A neutral Ge vacancy in Cu3GeLa2 (Fmmm) (36-atom host supercell) was studied in DFT (PBEsol), where its density of states within about 0.4 eV of the Fermi level equals 0.707 states/eV per atom.
Within SevenNet-0 (machine-learned potential), Si-site Pd in sinoite (N2OSi2) (1/24 substitution) is found to have a substitution energy of 7.44 eV.
Ga substituting for Zn in Mn3ZnC (Pm-3m) (1 in 7) was studied in DFT (r2SCAN), where its substitution energy equals -0.27 eV.
ordered Mn2FeGe0.5Si0.5 (P-4m2) was studied in PBEsol+DMFT, where its largest lasting moment of a d shell in the paramagnet equals 2.444 μB and its largest instantaneous moment of a d shell equals 2.849 μB.